First-principles data

Mg3Ir2Ag [P4/mmm]; SevenNet-l3i5 (machine-learned potential); lowest optical phonon at the zone centre (negative if imaginary) 74.34 cm⁻¹